Calculated properties

1. Sc4Mg3Si2 (space group P2/m), interstitial N: r²SCAN single-atom nitrogen binding energy in the host 3.19 eV, relaxation volume Ω_rel of an interstitial nitrogen atom 0.5 Å^3, change in total cell magnetisation on addition of one nitrogen atom 0.05 μB
2. TiScY2Ge2 (space group Cmcm, No. 63), nitrogen interstitial defect: r²SCAN single-atom nitrogen binding energy in the host 3.96 eV, relaxation volume Ω_rel of an interstitial nitrogen atom 1.7 Å^3, change in total cell magnetisation on addition of one nitrogen atom -1.5 μB
3. Al16Pd7Sc6 (space group R3m, No. 160), nitrogen interstitial defect: r²SCAN single-atom nitrogen binding energy in the host 4.27 eV, relaxation volume Ω_rel of an interstitial nitrogen atom -4.7 Å^3, change in total cell magnetisation on addition of one nitrogen atom 0.00 μB
4. ScTh2Si2 (space group P4/mbm, No. 127), nitrogen interstitial defect: r²SCAN single-atom nitrogen binding energy in the host 3.65 eV, relaxation volume Ω_rel of an interstitial nitrogen atom 2.4 Å^3, change in total cell magnetisation on addition of one nitrogen atom -0.80 μB
5. ScY2Si2 (space group P4/mbm, No. 127), nitrogen interstitial defect: PBEsol single-atom nitrogen binding energy in the host 3.51 eV, relaxation volume Ω_rel of an interstitial nitrogen atom 1.3 Å^3, change in total cell magnetisation on addition of one nitrogen atom 0.00 μB
6. tau-Ni21Ta2B6, nitrogen interstitial defect: r²SCAN single-atom nitrogen binding energy in the host -1.28 eV, relaxation volume Ω_rel of an interstitial nitrogen atom 8.8 Å^3, change in total cell magnetisation on addition of one nitrogen atom 0.00 μB
7. ScDy2Si2 (space group P4/mbm, No. 127), nitrogen interstitial defect: r²SCAN (remark: 4f moments left out) single-atom nitrogen binding energy in the host 3.79 eV, relaxation volume Ω_rel of an interstitial nitrogen atom 1.0 Å^3, change in total cell magnetisation on addition of one nitrogen atom -0.47 μB
8. TiThSi (space group I4/mmm, No. 139), nitrogen interstitial defect: r²SCAN single-atom nitrogen binding energy in the host 3.86 eV, relaxation volume Ω_rel of an interstitial nitrogen atom -0.2 Å^3, change in total cell magnetisation on addition of one nitrogen atom 5.5 μB
9. GaCu2Sr (space group R-3m, No. 166), nitrogen interstitial defect: r²SCAN (remark: in a cell of 12 atoms) single-atom nitrogen binding energy in the host 0.24 eV, relaxation volume Ω_rel of an interstitial nitrogen atom 0.6 Å^3
10. SnGaLa (space group P3m1, No. 156), nitrogen interstitial defect: r²SCAN single-atom nitrogen binding energy in the host 0.79 eV, relaxation volume Ω_rel of an interstitial nitrogen atom 12.9 Å^3, change in total cell magnetisation on addition of one nitrogen atom 0.00 μB
11. ScCa2Si2 (space group P4/mbm, No. 127), nitrogen interstitial defect: r²SCAN single-atom nitrogen binding energy in the host 3.33 eV, relaxation volume Ω_rel of an interstitial nitrogen atom 0.4 Å^3, change in total cell magnetisation on addition of one nitrogen atom 0.60 μB
12. Hf2Ni3 (space group Cmcm), interstitial N: r²SCAN (remark: in a cell of 20 atoms) single-atom nitrogen binding energy in the host 2.30 eV, relaxation volume Ω_rel of an interstitial nitrogen atom 4.0 Å^3
13. AlScY (space group I4/mmm, No. 139), nitrogen interstitial defect: r²SCAN single-atom nitrogen binding energy in the host 4.31 eV, relaxation volume Ω_rel of an interstitial nitrogen atom 0.4 Å^3, change in total cell magnetisation on addition of one nitrogen atom 0.00 μB
14. Al8ThSr3 (space group Pmma, No. 51), nitrogen interstitial defect: r²SCAN single-atom nitrogen binding energy in the host 1.84 eV, relaxation volume Ω_rel of an interstitial nitrogen atom 8.7 Å^3, change in total cell magnetisation on addition of one nitrogen atom 0.00 μB